Calculated properties

compound & case & method & remark & thermochemical onset at 0 K [eV] \\
\hline
gas-phase ion-pair formation e⁻ + AsHPh → AsPh⁺ + H⁻ + e⁻ & - & CCSD(T)//ωB97X-D3(BJ) & not checked against measurements & 9.95 \\
loss of F⁻ from WF$_2$ on gas-phase electron attachment to leave neutral WF & - & B2GP-PLYP-D3(BJ)//ωB97X-D3(BJ) & not checked against measurements; a ground state's spin is unsure & 3.19 \\
gas-phase ion-pair process e⁻ + V(SH)$_2$ → V(SH)⁺ + SH⁻ + e⁻ & - & ωB97M-V//ωB97X-D3(BJ) & not checked against measurements & 8.16 \\
dissociative (e,2e) reaction of gas-phase CHF$_2$ leading to neutral CHF and the F⁺ ion & - & PBE0-D3(BJ)//ωB97X-D3(BJ) & not checked against measurements & 22.53 \\
the gas-phase dissociative ionization e⁻ + Sr(O2CH) → Sr⁺ + O2CH + 2 e⁻ & - & PBE0-D3(BJ)//ωB97X-D3(BJ) & not checked against measurements & 10.30 \\
gas-phase dissociative ionization e⁻ + SeMe(SMe) → SeMe + SMe⁺ + 2 e⁻ & - & B2GP-PLYP-D3(BJ)//ωB97X-D3(BJ) & not checked against measurements & 11.47 \\
gas-phase dissociative electron attachment e⁻ + BuPO3H2 → CH2CH2P(O)(OH)2 + C2H5⁻ & parent molecule: butylphosphonic acid & ωB97M-V//ωB97X-D3(BJ) & not checked against measurements & 3.99 \\
the gas-phase dissociative ionization e⁻ + Re(OH)4 → Re(OH)3 + OH⁺ + 2 e⁻ & - & ωB97M-V//ωB97X-D3(BJ) & not checked against measurements & 16.35 \\
gas-phase dissociative electron attachment e⁻ + ZrCp(OH)2 → ZrCp(OH)⁻ + OH & - & r2SCAN-D4//ωB97X-D3(BJ) & not checked against measurements; a ground state's spin is unsure & 4.92 \\
gas-phase negative ion formation via e⁻ + PH(NH$_2$) → P(NH$_2$)⁻ + H & - & ωB97M-V//ωB97X-D3(BJ) & not checked against measurements; a structure keeps a stray imaginary mode & 2.68 \\
gas-phase ion-pair formation e⁻ + MeSO3H → CH3SO3⁺ (rearranged) + H⁻ + e⁻ & parent molecule: methanesulfonic acid & PBE0-D3(BJ)//ωB97X-D3(BJ) & not checked against measurements & 12.57 \\
fragmentation of a free LiH molecule into Li⁺ + H⁻ by inelastic electron scattering & - & ωB97M-V//ωB97X-D3(BJ) & not checked against measurements & 7.09 \\
electron-induced dipolar dissociation of gaseous TiF(NH$_2$) into F⁻ and Ti(NH$_2$)⁺ & - & PBE0-D3(BJ)//ωB97X-D3(BJ) & not checked against measurements & 9.41 \\
the gas-phase dissociative ionization e⁻ + SiCl2(NEtMe) → SiCl(NEtMe) + Cl⁺ + 2 e⁻ & - & CCSD(T)//ωB97X-D3(BJ) & not checked against measurements & 15.51 \\
the gas-phase ion-pair formation e⁻ + Ni(C2H4)(CO)3 → Ni(CO)3⁻ + C2H4⁺ + e⁻ & - & B2GP-PLYP-D3(BJ)//ωB97X-D3(BJ) & not checked against measurements; spin-contaminated & 10.50 \\
the gas-phase dissociative ionization e⁻ + GaH2(NHMe) → GaH2 + NHMe⁺ (rearranged) + 2 e⁻ & - & B2GP-PLYP-D3(BJ)//ωB97X-D3(BJ) & not checked against measurements & 9.69 \\
S⁻ formation from gas-phase BS by electron attachment with loss of atomic B & - & r2SCAN-D4//ωB97X-D3(BJ) & not checked against measurements & 3.98 \\
gas-phase ion-pair formation e⁻ + GaH2(SMe) → GaH2⁺ + SMe⁻ + e⁻ & - & ωB97M-V//ωB97X-D3(BJ) & not checked against measurements & 8.68 \\
EI fragmentation pathway BeCl + e⁻ → Be⁺ + Cl + 2e⁻ (gas phase) & - & ωB97M-V//ωB97X-D3(BJ) & not checked against measurements & 12.89 \\
gas-phase ion-pair formation e⁻ + Hacnac → CH3NHC(CH2)CHC(O)CH3⁺ (rearranged) + H⁻ + e⁻ & parent molecule: 4-methylamino-3-penten-2-one & CCSD(T)//ωB97X-D3(BJ) & not checked against measurements & 10.10 \\
the gas-phase dissociative electron attachment e⁻ + Ni(PF3)4 → Ni(PF3)3 + PF3⁻ & - & ωB97M-V//ωB97X-D3(BJ) & not checked against measurements & 1.81 \\
reaction SnH$_2$I(g) + e⁻ → SnH$_2$⁺(g, loosely bound complex) + I(g) + 2e⁻ & - & ωB97M-V//ωB97X-D3(BJ) & not checked against measurements & 9.36 \\
the gas-phase dissociative electron attachment e⁻ + Ni(C2H4)(CO) → Ni(C2H4)⁻ + CO & - & CCSD(T)//ωB97X-D3(BJ) & not checked against measurements; some of this molecule's thresholds have a large triples correction & 1.76 \\
the gas-phase ion-pair formation e⁻ + Au(N2) → Au⁻ + N2⁺ + e⁻ & - & CCSD(T)//ωB97X-D3(BJ) & not checked against measurements & 13.29 \\